First-principles data

According to GGA-PBEsol, Sb_Mg in sodalite-type Mg4P6N12S (site fraction 1/8) has a theoretical widest gap near the Fermi level of 1.859 eV and a theoretical gap between filled and empty levels of 0.000 eV.
According to GGA-PBEsol, a (001)-oriented Co4InS8 surface (No. 216) (thickness t = 9.6 Å) has a work function of 5.4 eV.
According to WC, Pd3Cu5 (No. 65) has a density of states within about 0.4 eV of the Fermi level of 0.513 states/eV per atom.
According to GGA-PBEsol, a (11-20)-oriented YScCSe surface (No. 160) (thickness t = 5.4 Å) has an ionization energy of 3.5 eV.
At the WC level, a (11-20)-oriented MgBe2P2 surface (No. 164) (thickness t = 7.3 Å) (remark: doubtful: it includes the strain energy of another functional's geometry) shows a surface energy of 1.2 J/m2.
At the HISS level, Pd_Ag in Ba4AgZn (No. 123) (x_Pd = 25%) shows a density of states within about 0.4 eV of the Fermi level of 0.903 states/eV per atom.
According to PBEsol+D3(BJ), Bi2S2Se (No. 166) has a mean electron effective mass of 0.20 m_e.
According to PET-OMAD-S (machine-learned potential), ordered HfTa2.5Nb0.5C3 (No. 160) (large pair separation) has an interaction energy of the pair (negative for attraction) of 0.017 eV.
According to GGA-PBEsol, the (110) surface of TiVC (I-42d) (7.3 Å film) has a surface energy of 3.2 J/m2.
According to WC, Si substituting for Ge in PdNiGe (P4/nmm) (1 in 8) (remark: doubtful: it includes the strain energy of another functional's geometry) has a substitution energy of -0.7 eV.
At the r²SCAN+rVV10 level, a (010)-oriented Sn5S6 surface (No. 12) (thickness t = 16.9 Å) shows a surface energy of 0.6 J/m2.
At the r²SCAN level, a (10-10)-oriented V3Mo3Sb2 surface (No. 155) (thickness t = 8.1 Å) shows a surface energy of 2.1 J/m2.
At the GGA-PBEsol level, Sc substituting for In in rock-salt InAs (Fm-3m) (1 in 16) (remark: doubtful) shows a substitution energy of -1.9 eV.
At the r²SCAN level, Sc_Cu^0 (site 2 of 2) in ScCu4In3O8 (No. 10) (relative to the pure elements, supercell of 32 atoms) shows a formation energy of -1.4 eV.
According to GGA-PBEsol, a (101)-oriented film of Pt4AgCu5 (thickness ≈ 8 Å, indexed as {501} in the underlying tetragonal cell, Co substituted for the outermost Cu) has a density of states within about 0.2 eV of the Fermi level of 0.897 states/eV per atom, a spin polarisation near the Fermi level of -14.78 % and a largest spin moment on one atom of 1.970 μB.
According to HSE12s, the (010) facet of dibarium silicate (Ba2SiO4) (No. 11) (thickness t = 11.4 Å) has an ionization energy of 6.4 eV.
At the r²SCAN+D3(BJ)-ATM+SOC level, ordered Cd0.6Zn0.4S0.6Te0.4 (No. 8) shows a hole mass (harmonic mean over directions) of 0.281 m_e.
At the HSE12s level, YRhBi2 (No. 12) shows a theoretical band gap of 0.0 eV.
According to HSE, Cu_Pd^0 in Sc4PdCu2Ga (No. 166) (relative to the pure elements, supercell of 32 atoms) (remark: doubtful: it includes the strain energy of another functional's geometry) has a formation energy of 1.6 eV.
According to GGA-PBEsol, Mg3RhCu2 (P-3m1) (remark: without LO-TO splitting) has a highest zone-center phonon frequency of 297 cm-1.
At the r²SCAN level, a (110)-oriented AuGa surface (No. 62) (thickness t = 6.2 Å) shows a surface energy of 0.8 J/m2.
According to PET-OMat-S+D3(BJ) (machine-learned potential), a neutral In vacancy (site 2 of 2) in InAl2As3 (P1) (24-atom cell, from the pure elements) has a formation energy of 3.1 eV.
According to r²SCAN, CaMgY2O8 (No. 8) has an energy of mixing from CaYO4 and MgYO4 in the Cm structure of -4.690 meV/atom.
According to optB86b-vdW, a two-dimensional structure of TiMoSe4 (No. 12) (layer count 2) has a work function of 5.8 eV.